{"formula": "M-phase (P21/c) ZrO₂ (101) film with 7 layers of metal ions and vacuum on both sides", "case": "bare", "xc": "one-shot HSE06 on r2SCAN+rVV10 orbitals and geometries", "remark": "not checked against measurements; the k-mesh can miss a band edge", "average bulk-based EA of the two surfaces [eV]": 1.65}